{"formula": "alpha-LiH2N", "sg": "I-4", "case": "C substituting for N, 25% C", "xc": "HSEsol", "calculated electronic gap between occupied and empty levels [eV]": 2.807, "net spin magnetization integrated over the cell [μB]": 1, "largest single-site spin moment (m_max) [μB]": 0.407}
{"formula": "hexagonal Ti6ZnSn", "sg": "P-6m2, #187", "case": "neutral titanium vacancy (V_Ti) (site 2 of 2), supercell size: 24 atoms", "xc": "GGA-PBEsol", "calculated electronic gap between occupied and empty levels [eV]": 0.000}
{"formula": "SiGe", "sg": "Cm", "case": "neutral Ge vacancy (site 2 of 6), 36-atom cell", "xc": "DFT-LDA", "calculated electronic gap between occupied and empty levels [eV]": 0.000}
{"formula": "germanium(IV) sulfide", "case": "neutral germanium vacancy (V_Ge) in a sheet, supercell size: 36 atoms", "xc": "HSE", "calculated electronic gap between occupied and empty levels [eV]": 1.719, "net spin magnetization integrated over the cell [μB]": 4, "largest single-site spin moment (m_max) [μB]": 0.423}
{"formula": "arsenic", "case": "tellurium at a substitutional site (Te_As) in a sheet, +2% in-plane biaxial strain, 1 in 32 substituted", "xc": "HSE06+D3(BJ)", "calculated electronic gap between occupied and empty levels [eV]": 0.211, "largest single-site spin moment (m_max) [μB]": 0.162}
{"formula": "Bi2TeSe", "sg": "P3m1", "case": "Sn substituting for Bi (site 6 of 6), 16.7% Sn", "xc": "PBE+D3(BJ)", "calculated electronic gap between occupied and empty levels [eV]": 0.000}
{"formula": "Al3NPAs", "sg": "Imm2", "case": "neutral Al-on-P antisite, 30-atom cell", "xc": "HSE", "calculated electronic gap between occupied and empty levels [eV]": 0.637}
{"formula": "zinc blende mercuric selenide", "case": "aluminum-for-mercury substitution (Al_Hg), with 3.7% aluminum", "xc": "GGA-PBEsol", "calculated electronic gap between occupied and empty levels [eV]": 0.000}
{"formula": "rhombohedral TiVO3", "sg": "R-3, #148", "case": "hafnium-for-vanadium substitution (Hf_V), 1-in-8 replacement", "xc": "GGA-PBE", "calculated electronic gap between occupied and empty levels [eV]": 0.000}
{"formula": "nevskite (bismuth monoselenide)", "sg": "P-3m1, #164", "case": "nitrogen-for-selenium substitution (N_Se) (site 1 of 3), 1-in-18 replacement", "xc": "DFT-LDA", "calculated electronic gap between occupied and empty levels [eV]": 0.000}
{"formula": "trigonal Cd6SSe3Te2", "sg": "P3m1, #156", "xc": "optB88-vdW", "calculated electronic gap between occupied and empty levels [eV]": 0.083}
{"formula": "trigonal CdHgSSe", "sg": "P3m1, #156", "case": "phosphorus-for-selenium substitution (P_Se), 1-in-9 replacement", "xc": "PBE+D3(BJ)", "calculated electronic gap between occupied and empty levels [eV]": 0.000}